formula; space group; case; method; remark; result
hydroxylated α-Al2O3(0001), with 15.3 bridging OH per nm²; -; "Sb atom (in Cl2Sb; bonded to 2 Cl, and to O of the surface) of the adsorbed product of the step O-H* + SbCl3 → O-SbCl2* + HCl, coverage 0.73 per nm²"; r2SCAN on r2SCAN+rVV10 geometries; "the product may have lower forms; less sure, as electrons probably drifted into a level that the hole pulls down"; "Bader charge of Sb with the core hole (hole charge included) 2.03 e; gain in QTAIM electron population of the adsorbate due to the core hole (exaggerates the charge transfer) 0.35"
tantalum(III) nitride; P-6m2, hexagonal; vacancy-mediated Sb diffusion, on N's site, paired with a vacancy of N; r2SCAN; a structure wasn't relaxed in its final electronic state; "q_Bader(Sb) at the transition state -0.80 e; magnetic moment of Sb at the transition state 0 Bohr magnetons; relaxation volume at the saddle point 23.7 Å3; d_min(Sb-Ta) at the TS 2.43 Å; d_min(Sb-N) at the TS 2.95 Å"